crystal	space group	system	functional	result
Te2 W1	-	Bi_Te in a sheet, 1 in 24	r2SCAN	lattice constant a 3.559 Å; separation of the outermost nuclei along the surface normal 3.826 Å; mean dopant-site bond length (CN = 3) 2.864 Å; change in the in-plane area per atom -0.079 %
Al6 Ga10 P1 S2 Se13	P3m1	middle pair	r²SCAN+D3(BJ)	lattice constant a 7.482 Å; c lattice constant 31.70 Å; shortest P–P distance 4.529 Å
Mg1 Pb2 Se4 Sn1	P-1	Cl_Se (next to 1 Mg, 3 Pb and 2 Sn), 1 in 16	r2SCAN	lattice constant a 4.157 Å; b lattice parameter 7.479 Å; c lattice constant 7.369 Å; mean dopant-site bond length (CN = 6) 3.149 Å; change in cell volume per atom 0.558 %
Fe1 S1 Se1	P2_1/c	-	HSE06	lattice constant a 5.778 Å; b lattice parameter 5.600 Å; c lattice constant 5.774 Å